DFT results

AuAlCl4 (R-3m, rhombohedral) by rVV10 => E_f -0.68 eV per atom
CdPbO2 (P4mm) by LDA (remark: doubtful: it includes the strain energy of another functional's geometry) => E_f -0.97 eV per atom
SnMgO2 (P4/nmm, tetragonal) by LDA => E_f -2.10 eV per atom
Mg6SeTe5 (Cmmm) by r2SCAN => E_f -1.04 eV per atom
Hf4SiC (Imma, orthorhombic) by rev-vdW-DF2 (remark: doubtful: it includes the strain energy of another functional's geometry) => E_f -0.35 eV per atom
MgHfO3 (C2/m, monoclinic) by MACE-MPA-0 (machine-learned potential) => E_f -3.31 eV per atom
Cd3Zn3S5Se (P3m1, trigonal) by r2SCAN => E_f -0.84 eV per atom
AuIn (Cm, monoclinic) by r2SCAN => E_f -0.11 eV per atom; vs experimental value: AuIn (phase not stated): formation enthalpy -10.8 kcal/mol (298.15 K)